First-principles data

Calculations on molecular H₂ at an interstitial site in a-In-Ga-O (In:Ga atomic ratio 1:1) (void-adjacent site average) with hybrid DFT (HSE06) (remark: a learned potential made the glass; not checked against measurements) yield a lowest single-hop barrier (charge 0, from H2 to one H on metal and a hydroxyl) of 0.53 eV and a lowest single-hop barrier (charge 0, H2 moves to another place) of 0.93 eV.
With DFT (r2SCAN), we obtain for an O atom (bonded to 4 In; 2.63 Å from the defect) at interstitial H (charge -1; as H on metal; nearest metals In at 1.9 Å, In at 1.9 Å, In at 2.5 Å, In at 2.8 Å and Zn at 3.3 Å) in a-In–Ga–Zn–O with cation ratio In:Ga:Zn = 5:1:3 (remark: such values missed their lab check; a learned potential made the glass; usually not the lowest form at this charge) a quadrupole coupling C_Q of ¹⁷O of -2.17 MHz and a field-gradient asymmetry η of 0.69.
Calculations on an O vacancy near the interface of amorphous Al2O3 on bixbyite In2O3(001) (5.1 Å into the amorphous Al2O3 from interface 2, total charge +1, reaction: H in the O vacancy → the vacancy + H on a nearby anion) with HISS (remark: one path at one site in one model; not checked against measurements) yield a forward barrier of 2.69 eV.
With hybrid DFT (HSE06), we obtain for a vacancy of Si in HfSiO4 (space group I41/amd) (charge -3, spin 1/2, about Cs symmetry, nucleus: O with 2 Hf at 1.91 to 1.97 Å, 2.6 Å from the atom with the most spin) (remark: this charge is never the stable one) a net p spin on the atom (in its PAW sphere) of 0.014 electrons.
Calculations on extra O atom at an interstitial site in an Ru(0001)/a-Al₂O₃/Ru(0001) sandwich (1.4 Å from the outermost atomic plane of the electrode at interface 1, 10.5×10¹³ cm⁻²) with DFT (PBEsol) (remark: one site in one model; includes a wider rearrangement of the stack; only its sign was checked against measurements) yield a shift of the electron barrier (positive if the effective work function rises) of -0.18 eV.
Calculations on the gas-phase reaction Ir(iPr-amd)(CO)2 + NH3 → Ir(NH2)(CO)2 + HiPr-amd (iPr-amd: N,N'-diisopropylacetamidinato) with PBE0-D3(BJ) (remark: not checked against measurements) yield a reaction enthalpy at 298 K of 128.3 kJ/mol and a reaction entropy at 298 K and 1 bar of 35 J/(mol K).
With LAK on r2SCAN geometries, we obtain for an In atom (neighbours O at 2.08, 2.13, 2.19 and 2.22 Å; H at 1.80 Å; nearest metal Zn at 3.04 Å; 1.8 Å from the defect) at an O vacancy holding one H (charge +1; as H on metal; the missing O was bonded to 2 In, 1 Ga and 1 Zn; nearest metals In at 2.1 Å, Ga at 2.1 Å, In at 2.2 Å, Zn at 2.4 Å and Zn at 3.4 Å) in a-In–Ga–Zn–O with cation ratio In:Ga:Zn = 4:1:1 (remark: such values missed their lab check, which had only other elements; a learned potential made the glass) a quadrupole coupling C_Q of ¹¹⁵In of 358 MHz and a field-gradient asymmetry η of 0.64.
With r2SCAN+rVV10 on rescaled rev-vdW-DF2 geometries, we obtain for Ge substituting for one Ta atom at a depth of 1.3 Å in Al-terminated Al₃Ta(110) (Ge displaced from the lattice site after relaxation) (remark: the same calculation in rev-vdW-DF2 missed its lab check on pure metals) a substitution energy (Ge taken from solid Ge, Ta returned to solid Ta) of 2.28 eV and a segregation energy (from the like site 4.0 Å deep, negative if this site is favored) of -0.47 eV.
With r2SCAN+rVV10, we obtain for a Co atom (in a molecule with no bond to the surface; bonded to 7 C) of intact adsorbed CoCp(CO)2 on non-crystalline SiO₂ carrying 4.1 OH per nm² of surface (surface coverage 0.69 nm⁻²) (remark: one small patch, and a learned potential made the glass; the surface is metastable, as it has a lower form) a shortest bond length Co-C of 1.71 Å, a longest bond length Co-C of 2.10 Å and a height above the adsorbate-free surface's top heavy atom of 0.5 Å.
Calculations on the band of the C-H stretch of CH bonded to C and Si (2 modes per cell) at the reacting site after the step C2H2(g) → C2H2* (at the two atoms of one dimer (bare Si and bare Si)) on (2×1) Si(001) with H termination everywhere else (cell area 2.4 nm²) with DFT (PBEsol) (remark: not checked against measurements; the product may have lower forms) yield an infrared intensity (per cell, field normal to the surface) of 10 km/mol.
Calculations on a free-standing (100) film of 8 cation layers cut from tetragonal (P42/nmc) HfO2 (indexed on a 3.6 × 3.6 × 5.2 Å cell, 1×2 cell, bare) with r2SCAN+rVV10 (remark: not checked against measurements; it may have no barrier to the lower form; only metastable) yield a mean bond length in cation layer 1 (counted from the face with the higher vacuum level) of 2.123 Å, a mean bond length in cation layer 2 (counted from the face with the higher vacuum level) of 2.123 Å, a mean bond length in cation layer 3 (counted from the face with the higher vacuum level) of 2.163 Å, a mean bond length in cation layer 4 (counted from the face with the higher vacuum level) of 2.142 Å, a mean bond length in cation layer 5 (counted from the face with the higher vacuum level) of 2.150 Å and a mean bond length in cation layer 6 (counted from the face with the higher vacuum level) of 2.132 Å.
With RPBE//rev-vdW-DF2, we obtain for CHNH* dissociation into CH* and NH* on Ru(10-11) (remark: not checked against measurements) a reaction energy (each species adsorbed separately) of -1.04 eV.